{"compound": "L12 NiPt3", "space_group": "Pm-3m", "system": "(111) surface, slab: large", "method": "r2SCAN", "E_ads(F) from r2SCAN [eV]": 0.20}
{"compound": "cubic LiCu6O8", "space_group": "Fm-3m, no. 225", "system": "(111) face, slab: large", "method": "r2SCAN", "E_ads(F) from r2SCAN [eV]": 0.29}
{"compound": "hexagonal W2Pt2C", "space_group": "P63/mmc, no. 194", "system": "(10-10) face, slab: large", "method": "r2SCAN", "E_ads(F) from r2SCAN [eV]": -1.85}
{"compound": "tetragonal Ti2CuHg", "space_group": "P4/nmm, no. 129", "system": "(001) face, slab: large", "method": "r2SCAN", "E_ads(F) from r2SCAN [eV]": 0.04}
{"compound": "orthorhombic ScMn2Fe4Sn6", "space_group": "Cmmm, no. 65", "system": "(001) face, slab: large", "method": "r2SCAN", "E_ads(F) from r2SCAN [eV]": -1.04}
{"compound": "orthorhombic ZrSn", "space_group": "Cmcm, no. 63", "system": "(111) face, slab: large", "method": "r2SCAN", "E_ads(F) from r2SCAN [eV]": -1.90}
{"compound": "orthorhombic AgCu6O8", "space_group": "Pmn21, no. 31", "system": "(010) face, slab: large", "method": "r2SCAN", "E_ads(F) from r2SCAN [eV]": 0.63}
{"compound": "rhombohedral Ir2Nb9N8", "space_group": "R3m, no. 160", "system": "(0001) face, slab: large", "method": "r2SCAN", "E_ads(F) from r2SCAN [eV]": 0.13}
{"compound": "hexagonal Pt2Hf7N6", "space_group": "P63/mmc, no. 194", "system": "(0001) face", "method": "r2SCAN", "E_ads(F) from r2SCAN [eV]": -0.12}
{"compound": "hexagonal Ti4Au2AlN2", "space_group": "P63/mmc, no. 194", "system": "(0001) face, slab: large", "method": "r2SCAN", "E_ads(F) from r2SCAN [eV]": -0.06}
{"compound": "tetragonal Co2B", "space_group": "I4/mcm, no. 140", "system": "(211) face, slab: large", "method": "r2SCAN", "E_ads(F) from r2SCAN [eV]": -0.92}
{"compound": "C49 TiGe2", "system": "(131) face, slab: large", "method": "r2SCAN", "E_ads(F) from r2SCAN [eV]": -1.59}
{"compound": "orthorhombic CoB", "space_group": "Cmcm, no. 63", "system": "(111) face, slab: large", "method": "r2SCAN", "E_ads(F) from r2SCAN [eV]": -0.79}
{"compound": "alpha-ZrPt", "system": "slab: large", "method": "r2SCAN", "E_ads(F) from r2SCAN [eV]": -2.12}